Calculated properties

Within PBEsol ΔSCF on r2SCAN geometries, Ga_As–S_As in zinc blende GaAs in F-43m, no. 216 (charge -1, atom: S with 4 Ga at 2.42 to 2.59 Å, part of the defect) (remark: such values missed their lab check, which had only other elements; one k-point can split like atoms by about 0.3 eV; less sure, as charge may have moved towards the hole) is found to have a core-level S 2p binding-energy shift (relative to S on As's site at charge +1) of -0.54 eV.
Within r2SCAN ΔSCF, F_S–Nb_Mo in 2H-MoS2 (2H polytype, at the measured lattice, charge 0, atom: S with 2 Mo at 2.41 to 2.42 Å and 1 Nb at 2.43 Å, 2.4 Å from the defect) (remark: such values missed their lab check, which had only other elements) is found to have a core-level S 2p binding-energy shift (relative to the perfect crystal) of -0.23 eV, an initial-state part of the S 2p shift (relative to the perfect crystal) of -0.27 eV and a final-state (screening) part of the S 2p shift (relative to the perfect crystal) of 0.04 eV.